We ran r2SCAN+rVV10 on Cmcm TiSi2(010) on Pca21 ZrO2(100) and found that its shortest distance across is 1.93 Å and its interface dipole is -0.19 eV.